When orthorhombic KAuS2 in Cmcm, orthorhombic (at the lattice parameters of RbAuS2) is calculated with PBEsol, the effective mass of electrons is 0.55 m₀.
We ran GLLB-SC on cubic Xe in Fm-3m, cubic (remark: doubtful: the result may owe much to the strain of another method's geometry) and found that its effective mass of electrons is 0.48 m₀.
When rhombohedral ordered K0.5Na0.5SrCl3 in R3, rhombohedral (+2.25% [11-20] uniaxial strain) is calculated with PBEsol, the effective mass of electrons is 0.43 m₀.
We ran HSE06+D3(BJ) on triclinic C11H17NO3 in P1, triclinic (remark: doubtful) and found that its effective mass of electrons is 4.14 m₀.